r²SCAN+rVV10 run on GaN(10-10), with one NH2 on each top Ga and one H on each top N, after replacing 4.1 NH2 per nm² by Br, 0.99 nm² cell finished: mean Bader charge before the modification (surface Ga bonded to 1 Br of the added atoms) = 1.69 e, mean Bader charge after the modification (surface Ga bonded to 1 Br of the added atoms) = 1.62 e, mean length of the intact back bonds to N before the modification (surface Ga bonded to 1 Br of the added atoms) = 1.954 Å, mean length of the intact back bonds to N after the modification (surface Ga bonded to 1 Br of the added atoms) = 1.928 Å
r²SCAN+rVV10 run on initially bare Rh(100), after adsorbing 13.9 Cl per nm², 1.15 nm² cell (remark: a rebuilt layer, which a real surface needn't reach; its electronic state is in doubt; r2SCAN+rVV10's magnetism here may be an artefact) finished: mean Bader charge before the modification (surface Rh bonded to 2 Cl of the added atoms) = -0.04 e, mean Bader charge after the modification (surface Rh bonded to 2 Cl of the added atoms) = 0.26 e, mean length of the intact back bonds to Rh before the modification (surface Rh bonded to 2 Cl of the added atoms) = 2.648 Å, mean length of the intact back bonds to Rh after the modification (surface Rh bonded to 2 Cl of the added atoms) = 2.671 Å
r²SCAN+rVV10 run on 4H-SiC(112̄0) with 0.9 HF nm⁻² adsorbed on the initially clean surface, 1.07 nm² cell finished: mean Bader charge before the modification (surface C bonded to 1 H of the added atoms) = -2.78 e, mean Bader charge after the modification (surface C bonded to 1 H of the added atoms) = -2.20 e, mean length of the intact back bonds to Si before the modification (surface C bonded to 1 H of the added atoms) = 1.799 Å, mean length of the intact back bonds to Si after the modification (surface C bonded to 1 H of the added atoms) = 1.870 Å
r²SCAN+rVV10 run on surface obtained by adsorbing 10.9 HBr per nm² on the bare (001) face of anatase TiO₂, 1.28 nm² cell (remark: a lower structure may exist; a rebuilt layer, which a real surface needn't reach; the starting surface has a lower form) finished: mean Bader charge before the modification (surface O bonded to 1 H of the added atoms) = -1.16 e, mean Bader charge after the modification (surface O bonded to 1 H of the added atoms) = -1.23 e, mean length of the intact back bonds to Ti before the modification (surface O bonded to 1 H of the added atoms) = 1.956 Å, mean length of the intact back bonds to Ti after the modification (surface O bonded to 1 H of the added atoms) = 1.995 Å